Ga_i near the a-Al2O3/a-InGa3Zn2O8 interface, 1.3 Å into the amorphous InGa3Zn2O8 from interface 1, bonded to 4 O at charge +3, bonded to 1 Ga + 3 O at charge +1 by HSE06 (remark: one site in one model; one charge is only metastable; includes a wider rearrangement of the stack; the defect moves or rebonds away from this site; not converged with the cell's size; an unsure charge correction; this method missed its lab check) => transition level above valence band of amorphous InGa3Zn2O8 (+3/+2) 4.56 eV, transition level below conduction band of amorphous InGa3Zn2O8 (+3/+2) -1.70 eV, transition level above valence band of amorphous Al2O3 (+3/+2) 4.29 eV, transition level below conduction band of amorphous Al2O3 (+3/+2) 1.15 eV, transition level above valence band of amorphous InGa3Zn2O8 (+3/+1) 3.45 eV, transition level below conduction band of amorphous InGa3Zn2O8 (+3/+1) -0.59 eV
O_i near the a-HfO2/a-InGa3Zn2O8 interface, a-HfO2 side, 4.1 Å from interface 2, nearest neighbors 2 Hf and 1 O (q = 0), 5 Hf (q = -2) by HISS (remark: one site in one model; a metastable level in HSE06; not converged with the cell's size; its depth differs with its charge; the same calculation in HSE06 missed its lab check) => transition level above valence band of amorphous InGa3Zn2O8 (-1/-2) 1.99 eV